DFT results

Nb<sub>4</sub>W<sub>5</sub>(100) (I4/mmm, no. 139), film thickness 4.8 Å / DFT (PBEsol) / work function: 4.02 eV
HfZrAg(110) (P4/mmm, no. 123), film thickness 9.0 Å / DFT-LDA / work function: 3.45 eV
RuPdAs(110) (F-43m, no. 216), film thickness 10.1 Å / HSEsol+SOC / work function: 4.84 eV
Zr<sub>6</sub>AuAg(100) (I4/mmm, no. 139), film thickness 11.2 Å / r2SCAN+D3(BJ) / work function: 3.86 eV
TaNb<sub>11</sub>, (001)-oriented film, thickness ≈ 15 Å / HSE06 hybrid DFT / work function: 3.53 eV
HfNbSn2S8, neutral S vacancy (site 5 of 8) in a sheet, 36-atom cell / DFT (PBEsol) / work function: 5.51 eV
Sc<sub>4</sub>CoPd<sub>2</sub>Zn(10-10) (R-3m, no. 166), film thickness 5.3 Å / r2SCAN+rVV10 / work function: 3.46 eV
Ni3Sb (Pm-3m), (111) surface, 4.2 Å film / TM / work function: 4.61 eV